Within r²SCAN+U, rhombohedral FeCuO₃ (R3̄, No. 148) is found to have a formation energy of -1.17 eV/atom.
Within DFT (r2SCAN), orthorhombic Pt₈Ca₂P (Amm2, No. 38) is found to have a formation energy of -0.79 eV/atom.
orthorhombic URhRbS₃ (Cmcm, No. 63) was studied in DFT (r2SCAN), where its formation energy equals -1.40 eV/atom.
tetragonal MoRb₂OBr₅ (I4mm, No. 107) was studied in r²SCAN+U+rVV10, where its formation energy equals -1.45 eV/atom.
Within r²SCAN+rVV10, rhombohedral ZnMgCs₂Cl₆ (R3̄m, No. 166) is found to have a formation energy of -2.10 eV/atom.
Within DFT (r2SCAN), hexagonal K₃Ge₂Nb₃O₁₃ (P6̄2m, No. 189) is found to have a formation energy of -2.48 eV/atom.
Within r²SCAN+U+rVV10, monoclinic VMgCsBr₆ (C2, No. 5) is found to have a formation energy of -1.48 eV/atom.
Within DFT (r2SCAN), orthorhombic La₂Ge₅ (Cmmm, No. 65) is found to have a formation energy of -0.56 eV/atom.
hexagonal In₆Sr₃Ba₂ (P6̄m2, No. 187) was studied in DFT (r2SCAN), where its formation energy equals -0.53 eV/atom.
tetragonal Y₅Ca₃ (P4/mmm, No. 123) was studied in DFT (r2SCAN), where its formation energy equals 0.04 eV/atom.
hexagonal Ga₂ZnHf₆ (P6̄2m, No. 189) was studied in DFT (r2SCAN), where its formation energy equals -0.32 eV/atom.
C8H12CuN6O6S2 (P21/c) was studied in r²SCAN+rVV10, where its formation energy equals -0.14 eV/atom.